Calculated properties

| compound | space group | system | functional | result | observed |
|---|---|---|---|---|---|
| CuAlTe2 | I-42d | - | r2SCAN and r2SCAN+rVV10 | static dielectric constant 10 | - |
| olivine lithium manganese arsenate | - | - | HSE06 | ε_inf 3.07; RI 1.75; optical birefringence 0.015; sub-gap reflectivity R 0.075; electronic contribution to the polarizability 7.93 Å³ per formula unit | - |
| ordered Ba₂SiTe₂.₅Se₁.₅ | P1 | - | r2SCAN + spin-orbit coupling | intrinsic carrier density at 900 K 4.2e+15 cm⁻³ | - |
| GeAsTe | Pnna | calculated at 300 K | r2SCAN+rVV10 | median group speed of heat-carrying modes in the direction of poorest heat conduction 0.83 km/s; median lifetime of heat-carrying phonons along the direction of lowest thermal conductivity 37 ps | - |
| Dy₃CuGeS₇ | P6₃ | calculated at 600 K | r²SCAN | κ_L ∥ a (within one 100 nm grain) 0.84 W/mK; lattice thermal conductivity κ_L of an individual 100 nm crystallite along the b axis 0.84 W/mK; lattice thermal conductivity κ_L of an individual 100 nm crystallite along the c axis 0.93 W/mK | - |
| Ni3Sn4 | R-3m | - | PBEsol + spin-orbit coupling | intrinsic resistivity at 300 K 7 μΩ cm | Ni3Sn4 (monoclinic, C2/m): resistivity 28.5 μΩ cm |
| Cr(BF₄)₂ | C2/c | - | r2SCAN+U and HSE06 | static dielectric constant 4 | - |
| ThSiS | I4/mmm | - | r²SCAN | volume 22 A^3/atom | - |